First-principles data

At the r2SCAN level, Al3Cu2IrZrHf2 (space group Amm2, no. 38) shows an unscreened Drude plasma frequency ħω_p of 3.08 eV, a minimum principal-axis bare plasma energy ħω_p,min of 2.60 eV, a lowest plasmon excitation energy of 16.54 eV, a solar absorptance αs (opaque) of 46 %, a daylight transmittance of a 10 nm film of 26 % and a spectral width of the hyperbolic regime of 0.00 eV. According to r2SCAN, Mn2Ga5 (space group P4/mbm) has an imaginary part of the interband dielectric function at 3 eV of 15 and an imaginary part of the interband dielectric function at 5 eV of 13. According to r2SCAN, Sn2Ag3Ge3P6 (space group I-43m, no. 217) has a Ge 4s electron count per atom (filled states) of 1.3, a germanium 4s band centre (filled states only, valence band top at zero) of -10.68 eV, a Ge 4p electron count per atom (filled states) of 2.4, a P 3p electron count per atom (filled states) of 3.7 and a phosphorus 3p band centre (filled states only, valence band top at zero) of -4.16 eV. According to r²SCAN+rVV10, K(H2)(SH) (space group Pmc21) has a Vzz(K) of 3.85 ×10²¹ V/m², an asymmetry parameter η of the K EFG tensor of 0.26, a magnitude of the K quadrupole coupling constant of 5.61 MHz, a maximum potassium nuclear quadrupole resonance (NQR) frequency of 2.84 MHz, a Vzz(S) of 17.4 ×10²¹ V/m² and an asymmetry parameter η of the S EFG tensor of 0.04. At the r2SCAN level, Y3Cu4In7 (space group C2/m) shows an unscreened Drude plasma frequency ħω_p of 3.45 eV, a minimum principal-axis bare plasma energy ħω_p,min of 3.03 eV, a lowest plasmon excitation energy of 12.50 eV, a plasmonic quality factor −ε1/ε2 at 633 nm of 0.26, a solar absorptance αs (opaque) of 39 % and a daylight transmittance of a 10 nm film of 26 %. According to r2SCAN, RhTh (space group Cmcm, no. 63) (remark: metallic, and in good metals electrons carry most of the heat) has a κel at room temperature from the Wiedemann–Franz relation of 53 W m⁻¹ K⁻¹, a Pugh ratio (K/G) of 5.37, a speed of longitudinal sound waves of 3.52 km/s, a transverse sound velocity of 1.36 km/s, a Debye sound velocity vD of 1.54 km/s, a characteristic Debye temperature Θ of 161 K and a κL,min of 0.43 W m⁻¹ K⁻¹. According to r2SCAN, Ga2La4O (space group I4/mmm, no. 139) has a modulus of rigidity (G) of 25.1 GPa, a tensile modulus of 65.9 GPa, a negative ratio of transverse to axial strain of 0.32, a ρ_calc of 6.06 g/cm^3, a modulus of hydrostatic compression of 57.8 GPa and a universal anisotropy factor AU of 0.95. According to r2SCAN, Ti3HfSb2 (space group I4mm, no. 107) has a CIELAB lightness L* of 74, a CIE 1976 a* coordinate of 1, a CIELAB yellow-blue coordinate b* of 7 and a C* (CIELAB color) of 7. According to r2SCAN, Ba2CaPdO6 (space group Fm-3m) has a R(450 nm) of 15 %, a R(550 nm) of 12 %, a R(633 nm) of 5 % and a R(650 nm) of 4 %. According to r2SCAN, LaLi3As2 (space group P-3m1, no. 164) has an ab-plane effective electron mass of 0.34 m0 and an electron effective mass along [001] of 0.49 m0. At the r2SCAN level, Al8Zn (space group I4/mmm, no. 139) shows an electronic density of states at the Fermi level N(EF) of 0.32 per eV per atom. According to r2SCAN, CeOs2Si2 (space group I4/mmm) has a density of states at the Fermi level with spin-orbit coupling of 0.86 per eV per atom. At the r2SCAN level, CaNi5Si3 (space group Cmcm) shows a resistivity–mean free path product along the worst axis of 23.3 ×10⁻¹⁶ Ω m². At the r2SCAN level, PdCu4Au (space group P21/m) shows an electronic density of states at the Fermi level N(EF) of 0.27 per eV per atom. At the r2SCAN level, Ni2Pt2Cu (space group Immm) shows a density of states at the Fermi level with spin-orbit coupling of 0.87 per eV per atom and a cohesive energy including spin-orbit coupling of 4.76 eV atom⁻¹. According to r2SCAN, In2Li2SiS6 (space group Cc, no. 9) has a Pugh ratio (K/G) of 1.61, a speed of longitudinal sound waves of 4.20 km/s, a transverse sound velocity of 2.45 km/s, a Debye sound velocity vD of 2.72 km/s, a characteristic Debye temperature Θ of 287 K and a κL,min of 0.64 W m⁻¹ K⁻¹.